First-principles data

compound & symmetry & case & method & remark & E$_{form}$ [eV] \\
\hline
In$_2$Mg$_3$Pd$_4$ & P$\bar{3}$m1, #164 & neutral Mg antisite on the In site ($\mathrm{Mg_{In}}$), 36-atom cell, chemical potentials of the pure elements & OFR2 & doubtful: it includes the strain energy of another functional's geometry & 0.03 \\
As$_2$Sc$_3$ & Pnma, #62 & neutral As vacancy ($\mathrm{V_{As}}$) (7-fold site), As-rich environment, 40 atoms per supercell & r²SCAN & - & 4.54 \\
AgAlZr & P31m, #157 & neutral Ag vacancy ($\mathrm{V_{Ag}}$) (next to 6 Al and 3 Zr), 27-atom cell, chemical potentials of the pure elements & MACE-MPA-0 (machine-learned potential) & - & 0.99 \\
Ir$_4$ScY$_3$ & P4/mmm, #123 & neutral Ir antisite on the Sc site ($\mathrm{Ir_{Sc}}$), 32-atom cell, chemical potentials of the pure elements & PBEsol & - & 3.64 \\
Al$_5$InSb$_6$ & P3m1, #156 & neutral Al vacancy ($\mathrm{V_{Al}}$) (site 1 of 5), 48-atom cell, chemical potentials of the pure elements & PET-OMat-S (machine-learned potential) & - & 2.18 \\
InSbSeTe$_2$ & - & neutral Te vacancy ($\mathrm{V_{Te}}$) (next to 3 In) in a sheet, 35-atom cell, chemical potentials of the pure elements & PBEsol+D3 & doubtful: it includes the strain energy of another functional's geometry & 1.25 \\
Al$_3$TiZr$_2$ & P6$_3$/mmc, #194 & neutral Zr antisite on the Al site ($\mathrm{Zr_{Al}}$), 36-atom cell, chemical potentials of the pure elements & r²SCAN & - & 1.47 \\
InPd$_2$Sr & R$\bar{3}$m, #166 & neutral interstitial Sr ($\mathrm{Sr_{i}}$), 32-atom cell, chemical potentials of the pure elements & r2SCAN+D3(BJ) & - & 1.06 \\
AuHTe & P$\bar{1}$, #2 & neutral H vacancy ($\mathrm{V_{H}}$), 36-atom cell, chemical potentials of the pure elements & r2SCAN+D3(BJ) & - & 1.25 \\
Bi$_2$S$_4$Sr$_3$Te$_2$ & R$\bar{3}$m, #166 & neutral S vacancy ($\mathrm{V_{S}}$) (next to 6 Sr), 33-atom cell, chemical potentials of the pure elements & r2SCAN-L & doubtful: it includes the strain energy of another functional's geometry & 5.12 \\
As$_5$Ga$_7$Sb$_2$ & P1, #1 & neutral As antisite on the Sb site ($\mathrm{As_{Sb}}$) (site 2 of 2), 28-atom cell, chemical potentials of the pure elements & SevenNet-0 (machine-learned potential) & - & -0.46 \\
MgZn2S3 & P63mc & neutral Mg interstitial, 36-atom cell, from the pure elements & optB88-vdW & doubtful: it includes the strain energy of another functional's geometry & 1.92 \\
CuFe$_2$S$_3$ & Pnma, #62 & neutral Cu vacancy ($\mathrm{V_{Cu}}$), 24-atom cell, chemical potentials of the pure elements & PET-OMat-S (machine-learned potential) & - & 0.52 \\
Zr6SiSb2 & P31m & neutral Si-on-Sb antisite, 27-atom cell, from the pure elements & HSE06 & doubtful: it includes the strain energy of another functional's geometry & 0.25 \\
As$_2$BiSb$_3$Y$_6$ & P$\bar{1}$, #2 & neutral Bi antisite on the Sb site ($\mathrm{Bi_{Sb}}$) (site 1 of 2), 36-atom cell, chemical potentials of the pure elements & LDA & doubtful: it includes the strain energy of another functional's geometry & 0.40 \\
GeSi$_{15}$ & Pmm2, #25 & neutral Si vacancy ($\mathrm{V_{Si}}$) (site 10 of 11), Ge-rich environment, 32 atoms per supercell & HSE06 & doubtful: it includes the strain energy of another functional's geometry & 4.19 \\